AuIn₄Ni (P4/mmm), neutral gold monovacancy (V_Au), cell size N_atoms = 24 by LDA => electronic DOS in a window of about ±0.4 eV centered on the Fermi energy 0.444 states/eV per atom
Rh₅Sb₄Sr₂ (Fmmm), antimony-site tin (Sn_Sb), 1/12 substitution by r²SCAN+SOC => electronic DOS in a window of about ±0.4 eV centered on the Fermi energy 0.512 states/eV per atom
Nb3TiC2Ge2 (P3m1) by HSE06 => electronic DOS in a window of about ±0.4 eV centered on the Fermi energy 0.364 states/eV per atom
yuanjiangite (AuSn), tin-site yttrium (Y_Sn), 6.25% Y-doped by HSE06 => electronic DOS in a window of about ±0.4 eV centered on the Fermi energy 0.295 states/eV per atom